Computed values

When AlLuSi (space group No. 63) is calculated with LAK (remark: not checked against measurements), the A_FS (sum of spin-up and spin-down) is 16.5 Å⁻², the average Fermi velocity is 8.06 ×10⁵ m/s and the density of states at the Fermi level is 0.252 states/(eV atom).
We ran HSE06 hybrid DFT on AlNi2Lu2 (space group No. 71) (remark: not checked against measurements) and found that its A_FS (sum of spin-up and spin-down) is 21.9 Å⁻², its average Fermi velocity is 6.64 ×10⁵ m/s and its density of states at the Fermi level is 0.391 states/(eV atom).
We ran r2SCAN meta-GGA on Nb3B4 (space group No. 71) (remark: not checked against measurements) and found that its A_FS (sum of spin-up and spin-down) is 29.1 Å⁻², its average Fermi velocity is 7.31 ×10⁵ m/s and its density of states at the Fermi level is 0.276 states/(eV atom).
When Ag2Ca (space group No. 74) is calculated with r2SCAN meta-GGA (remark: not checked against measurements), the A_FS (sum of spin-up and spin-down) is 20.1 Å⁻², the average Fermi velocity is 8.61 ×10⁵ m/s and the density of states at the Fermi level is 0.345 states/(eV atom).
When Sc3OsC4 (space group Immm) is calculated with r2SCAN with spin–orbit coupling (remark: not checked against measurements; the lattice has imaginary phonons at 295 K in one or more functionals), the A_FS (sum of spin-up and spin-down) is 16.4 Å⁻², the average Fermi velocity is 4.20 ×10⁵ m/s and the density of states at the Fermi level is 0.332 states/(eV atom).
When Pt2YSi2 (space group No. 139) is calculated with DFT (PBEsol) (remark: not checked against measurements; the lattice has imaginary phonons at 295 K in one or more functionals), the A_FS (sum of spin-up and spin-down) is 27.7 Å⁻², the average Fermi velocity is 5.74 ×10⁵ m/s and the density of states at the Fermi level is 0.564 states/(eV atom).